Simulation summary

* Sb2Te2Se in Immm: DFT (r2SCAN) density ρ 6.043 g/cc, ⟨dNN⟩ 2.947 angstrom, unit cell dimension a 4.151 angstrom, unit cell dimension b 6.160 angstrom, lattice parameter c 12.42 angstrom, average Sb-site bond length (6 nearest neighbors) 2.999 angstrom
* ZrCo3B in Pm-3m: DFT (r2SCAN) density ρ 8.185 g/cc, ⟨dNN⟩ 2.078 angstrom, unit cell dimension a 3.839 angstrom, average Co-site bond length (2 nearest neighbors) 1.919 angstrom